## wolframite-type NiMoO4 (P2/c), neutral O vacancy
r2SCAN results
net moment change per monovacancy (ΔM_vac): 0.06 μB

## Ba2LaSbO6 (No. 12), neutral point defect V_O
r2SCAN results
net moment change per monovacancy (ΔM_vac): 0.00 μB

## ZnSc2Se4 (No. 62), neutral point defect V_Se
r2SCAN+rVV10 results
net moment change per monovacancy (ΔM_vac): 0.00 μB

## Al7C3N3 (P63mc), neutral N vacancy
r2SCAN results
net moment change per monovacancy (ΔM_vac): 0.00 μB